Simulation summary

Task: estimate the SevenNet-l3i5+D3(BJ) (machine-learned potential) result for Ag2CdGeSe4 [I-42m].
Answer: formation energy -0.24 eV atom⁻¹

Q: What does GW (G0W0 from PBE) give for TiPtSi [F-43m]?
A: The calculated direct gap E_g,dir is 2.305 eV.

Q: What does GGA-PBE give for PbB2CGe [Ima2] (at 9 gigapascals)?
A: The density of states within about 0.2 eV of the Fermi energy is 0.152 states/eV per atom.

Q: What does GGA-PBEsol give for Al2Ga2SiO8 [C2/m] (uniaxial [100] strain of -0.8%)?
A: The electron effective mass is 0.38 m_0.

Q: What does revPBE give for ScBi2FeO6 [R3] (remark: not the ground state)?
A: The largest atomic spin magnetic moment is 3.961 Bohr magnetons.

Task: estimate the GGA-PBEsol result for Cu3In2AlO6 [C2/m] (biaxially strained by +2% in the (001) plane).
Answer: cell volume per atom 12.6 Å³/atom

Q: What does GGA-PBEsol give for Hf3Zr2CN4 [R3m] (biaxially strained by -1% in the (10-10) plane)?
A: The density of states within about 0.2 eV of the Fermi energy is 0.298 states/eV per atom, the strain-induced change in total energy is 3.835 meV/atom and the direction-averaged in-plane stress σ_ip (positive for tension) is -5.294 GPa.

Task: estimate the GGA-PBEsol result for Pb2RuSnO6 [P4/mmm].
Answer: formation energy -1.21 eV atom⁻¹

Task: estimate the GGA-PBEsol result for BaNi4PbSi2 [P-6m2].
Answer: calculated energy gap 0.00 eV

Q: What does MS2 give for BaSrHf2O6 [Fm-3m] (remark: doubtful)?
A: The hole conductivity effective mass (directional harmonic mean) is 1.232 m_0.

Task: estimate the PET-OMAD-S (machine-learned potential) result for TaNbN2 [Imm2].
Answer: cell volume per atom 10.7 Å³/atom

Q: What does GGA-PBEsol give for Cd3ZnSe4 [P3m1] (biaxially strained by -2.25% in the (0001) plane)?
A: The calculated direct gap E_g,dir is 0.479 eV.

Q: What does PET-OMat-S (machine-learned potential) give for In5AlSb6 [Cm]?
A: The Debye temperature from elastic constants is 187.1 K.

Q: What does GGA-PBEsol give for CsFeS2 [Immm] (biaxially strained by +3% in the (001) plane)?
A: The calculated direct gap E_g,dir is 0.899 eV.

Q: What does GGA-PBE give for Cu7Ni [Fm-3m] (biaxially strained by -2.4% in the (001) plane)?
A: The density of states within about 0.2 eV of the Fermi energy is 0.322 states/eV per atom.

Q: What does mBJ give for 18R-ZnS [R3m]?
A: The calculated energy gap is 3.84 eV.
Experimentally, ZnS (phase not stated) has a band gap of 3.6 eV (300 K).

Q: What does rVV10 give for TaWSe4 [P-6m2] (cell parameters taken from TaWS4)?
A: The lowest Γ-point phonon frequency excluding acoustic modes (imaginary reported as negative) is 33.65 cm^-1.

Task: estimate the GGA-PBE result for YLaSiGeO7 [P1] (remark: doubtful).
Answer: hole conductivity effective mass (directional harmonic mean) 2.852 m_0

Task: estimate the r²SCAN result for LiTaO3 [R-3c] (at 12 GPa).
Answer: electron effective mass 0.68 m_0

Q: What does GGA-PBE give for RuCoPtNi [Pmm2]?
A: The magnetic moment per atom is 0.32 Bohr magnetons per atom.

Task: estimate the MACE-MPA-0 (machine-learned potential) result for GeV4C4Sn [P3m1].
Answer: formation energy 0.14 eV atom⁻¹

Q: What does GGA-PBE give for a 2D slab of HfZrTiSe6 (biaxial strain ε_∥ = -1.2%)?
A: The strain-induced change in total energy is 3.360 meV/atom and the mean in-plane 2D stress (positive = tensile) is -0.936 N/m.

Q: What does r²SCAN give for TaTiC2 [P4/mmm]?
A: The density of states within about 0.2 eV of the Fermi energy is 0.276 states/eV per atom and the avg. Fermi velocity v_F is 7.494 10⁵ m/s.

Q: What does DFT-LDA give for ScGaSb2 [P3m1]?
A: The electron effective mass is 0.55 m_0.

Task: estimate the GGA-PBE result for K2TaNbO6 [P4mm] (-0.8% biaxial strain in the (001) plane).
Answer: strain perpendicular to the (001) plane 1.180 %

Task: estimate the PBE+U result for RbAgVF6 [Imma].
Answer: largest atomic spin magnetic moment 1.220 Bohr magnetons

Q: What does revPBE give for VMn3N [Pm-3m] (remark: doubtful)?
A: The density of states within about 0.2 eV of the Fermi energy is 0.657 states/eV per atom.

Q: What does r²SCAN give for Ag2TaNbO6 [R3] (biaxially strained by +0.8% in the (11-20) plane)?
A: The calculated direct gap E_g,dir is 2.364 eV.

Task: estimate the BLYP result for a sheet of Al4TeSeS2 (remark: doubtful).
Answer: ionization potential 5.44 eV

Q: What does GW (G0W0 from PBE) give for Sn3S4Se2 [Cm] (biaxially strained by -2.25% in the (001) plane)?
A: The calculated energy gap is 1.48 eV.

Q: What does GGA-PBE give for In2GaAlO6 [R3] (at 10 gigapascals)?
A: The volumetric strain is -5.469 %.

Q: What does GGA-PBE give for MgZn3O4 [P3m1] (uniaxial [0001] strain of -2%)?
A: The cell volume per atom is 12.3 Å³/atom.